Simulation summary

compound	space group	case	functional	remark	result
rhombohedral Cu5Ge	R32	+1.6% biaxial strain in the (0001) plane	SevenNet-0 (machine-learned potential)	-	softest optical mode frequency at q = 0 (negative if unstable) 79.77 cm^-1
Y2TeH4	R-3m	-	PBEsol	-	calculated E_g (direct) 1.202 eV
rhombohedral Te2V	R3m	-	rVV10	without LO-TO splitting	top zone-centre optical mode 270 cm^-1
tetragonal P2ScTi	I41/amd	-	PBEsol+DMFT	-	largest persistent d-electron local moment in the paramagnet 0.170 μ_B; largest instantaneous d-electron local moment 1.585 μ_B; quasiparticle mass enhancement 1.159